Calculated properties

KNO2 (space group Imm2, No. 44); r2SCAN; volumetric mass density 1.86 g/cm3 [measured: KNO2 (phase not stated): density = 1.9 g/cm³ (293 K)]
CaTaN2 (space group Fd-3m, No. 227), wavelength: 555, thickness: 200; PBEsol; lowest plasma energy ħω_p over all polarisations 4.39 eV; ratio of the second-largest to the largest principal plasma energy 1; width of the transparency window above the lowest plasmon 0.00 eV; reflectivity at 555 nm 13 %; LSPR quality factor −ε′/ε″ (λ = 555 nm) 0.00; L* colour parameter 50
rock-salt RbH (space group Fm-3m); G₀W₀@r2SCAN; calculated Eg,dir − Eg (G0W0, no excitonic effects) 0.00 eV
BiAsO3 (space group P2_1/m, No. 11); r2SCAN; formation energy from the elements -1.3 eV/atom